First-principles data

We ran hybrid DFT (HSE06) on BaVSi2O7 [I4/m] and found that its high-frequency dielectric constant is 3.04, its index of refraction (n) is 1.74, its birefringence δ is 0.017, its normal-incidence reflectivity from ε∞ is 0.073 and its electronic polarizability is 13.8 Å³ per formula unit. As measured, BaVSi2O7 (suzukiite) has a refractive index of 1.739 (at 589 nm, single value).